Computed values

a mean-field microkinetic model on r²SCAN+rVV10//rev-vdW-DF2 (worse than guessing on published processes) predicts that Ni(111) substrate under thermal ALD of Ni (Ni(dmap)2 dose, then N2O) (doses: 10 Pa for 2 s then 100 Pa for 10 s, with 5 s purges, dmap: 1-dimethylamino-2-propoxide) (remark: this model missed its lab check; the model has no sink for the precursor's carbon, so any that stays limits growth) has an ALD window lower temperature limit, 50–400 °C scan of 250 °C.
a mean-field microkinetic model on optB88-vdW//rev-vdW-DF2 (worse than guessing on published processes) gives thermal ALD of Cu on Cu(111) from Cu(hfac)(cod), then O2, then NH3 (doses: 10 Pa for 2 s then 100 Pa for 10 s then 100 Pa for 10 s, with 5 s purges, cod: 1,5-cyclooctadiene, hfac: hexafluoroacetylacetonate) (remark: this model missed its lab check; the precursor already loosens a ligand as it lands; the model has no sink for the precursor's carbon, so any that stays limits growth; saturation is unsure, as dense layers rebuild the surface) an ALD window lower temperature limit, 50–400 °C scan of 250 °C.
a mean-field microkinetic model on rev-vdW-DF2 (worse than guessing on published processes) predicts that thermal ALD of MoSi2 on Mo/Si-terminated tetragonal MoSi2(110) from MoOCl4, then SiH2I2 (doses: 10 Pa for 2 s then 100 Pa for 10 s, with 5 s purges) (remark: this model missed its lab check; some by-products' volatility is assumed; rests on which adsorbates are assumed to crowd each other; the precursor may go on decomposing, so the real window may end far lower; the film may be impure; by-products leave only because the model's crowding weakens their binding; a dose's limit may be the assumed depth at some temperatures) has an ALD window lower temperature limit, 50–400 °C scan of 375 °C and a maximum deposition temperature within the ALD window, scanned from 50 to 400 °C of 400 °C.